DFT results

1. CaPd₂Au₄ in I4/mmm, no. 139: the Boltzmann equation for a metal (on r2SCAN's electron-phonon coupling, with PBEsol's spin-orbit correction) mean free path of electrons at 300 K in r2SCAN, with any correction for spin-orbit coupling 16.6 nm, phonon-limited resistivity at 300 K in r2SCAN, with any correction for spin-orbit coupling 13.25 μΩ cm, resistivity at 300 K of a square wire 8 nm wide in r2SCAN, with any correction for spin-orbit coupling 34.2 μΩ cm, Drude lifetime of the electrons at 300 K 22.2 fs, ratio of the highest to the lowest resistivity by direction in r2SCAN, with any correction for spin-orbit coupling 1.87, phonon-limited resistivity at 300 K along the best direction in r2SCAN, with any correction for spin-orbit coupling 11.20 μΩ cm
2. Ti₃SnO in Cmcm, no. 63: the Boltzmann equation for a metal (on r2SCAN's electron-phonon coupling, with PBEsol's spin-orbit correction) mean free path of electrons at 300 K in r2SCAN, with any correction for spin-orbit coupling 2.1 nm, phonon-limited resistivity at 300 K in r2SCAN, with any correction for spin-orbit coupling 83.85 μΩ cm, resistivity at 300 K of a square wire 8 nm wide in r2SCAN, with any correction for spin-orbit coupling 70.0 μΩ cm, Drude lifetime of the electrons at 300 K in r2SCAN, with any correction for spin-orbit coupling 5.6 fs, ratio of the highest to the lowest resistivity by direction 2.11, phonon-limited resistivity at 300 K along the best direction 60.71 μΩ cm
3. LaRuSi in P4/nmm: phonons alone in r2SCAN, at 300 K mean free path of electrons at 300 K in r2SCAN, with any correction for spin-orbit coupling 3.1 nm, phonon-limited resistivity at 300 K in r2SCAN, with any correction for spin-orbit coupling 53.08 μΩ cm
4. Zr₂PtSi₂ in Immm, no. 71: the Boltzmann equation for a metal (on r2SCAN's electron-phonon coupling, with PBEsol's spin-orbit correction) mean free path of electrons at 300 K in r2SCAN, with any correction for spin-orbit coupling 6.5 nm, phonon-limited resistivity at 300 K 23.44 μΩ cm, resistivity at 300 K of a square wire 8 nm wide in r2SCAN, with any correction for spin-orbit coupling 30.1 μΩ cm, Drude lifetime of the electrons at 300 K in r2SCAN, with any correction for spin-orbit coupling 12.4 fs, ratio of the highest to the lowest resistivity by direction in r2SCAN, with any correction for spin-orbit coupling 2.00, phonon-limited resistivity at 300 K along the best direction in r2SCAN, with any correction for spin-orbit coupling 17.86 μΩ cm